Computed values

TiSi<sub>2</sub> [No. 63], vacancy-assisted K migration, Si-site substitution plus Si vacancy, a < c < b cell convention by r²SCAN => QTAIM (Bader) net atomic charge of K at the saddle point 0.49 e, μ(K) at the transition state 0 μ_B, relaxation volume ΔV<sub>rel</sub> at the transition state 14.1 Å³, d<sub>min</sub>(K-Si) at the TS 2.69 Å, d<sub>min</sub>(K-Ti) at the TS 2.71 Å
RuTi [Pm-3m], potassium substitutional on titanium by r²SCAN => net Bader charge of potassium 0.47 e, μ(K) 0 μ_B, relaxation volume 8.9 Å³, minimum K-Ru distance 2.77 Å, minimum K-Ti distance 3.09 Å
Mo<sub>3</sub>Si [No. 223], vacancy-assisted K migration, replacing molybdenum, with a molybdenum-site vacancy as its partner by r²SCAN => QTAIM (Bader) net atomic charge of K at the saddle point 0.45 e, μ(K) at the transition state 0 μ_B, relaxation volume ΔV<sub>rel</sub> at the transition state 7.7 Å³, d<sub>min</sub>(K-Mo) at the TS 2.41 Å, d<sub>min</sub>(K-Si) at the TS 2.77 Å
ZrSi<sub>2</sub> [No. 63], K replacing Zr (K<sub>Zr</sub>) by r²SCAN => net Bader charge of potassium 0.52 e, μ(K) 0 μ_B, relaxation volume 12.4 Å³, minimum K-Si distance 2.78 Å
interstitial K in amorphous Ru<sub>72</sub>B<sub>28</sub>, inserted into the largest voids, then relaxed, average over sites by r²SCAN (remark: a learned potential made the glass) => electrons lost by K at its resting site (Bader analysis) 0.60 e, V<sub>Bader</sub>(K) at the energy minimum 13.1 Å³, m_K at the local minimum 0 μ_B, shortest K–X distance (X = any atom), relaxed geometry 2.65 Å
substitutional K on the Mo site in amorphous MoN, average over sites by r²SCAN (remark: a learned potential made the glass) => Q<sub>B</sub>(K) 0.64 e, V<sub>B</sub>(K) 13.1 Å³, magnetic moment per K atom 0 μ_B, minimum interatomic distance to K 2.36 Å